Computed values

When the gas-phase dissociative ionization e⁻ + CrO2H(NMe2) → CrO2H⁺ (rearranged) + NMe2 + 2 e⁻ is calculated with PBE0-D3(BJ)//ωB97X-D3(BJ) (remark: not checked against measurements; the double hybrid and the other functionals disagree), the thermochemical reaction threshold ΔE(0 K) is 10.22 eV. When the gas-phase dissociative electron attachment e⁻ + ScCl2(OtBu) → ScCl(OtBu) + Cl⁻ is calculated with r2SCAN-D4//ωB97X-D3(BJ) (remark: not checked against measurements), the thermochemical reaction threshold ΔE(0 K) is 1.73 eV.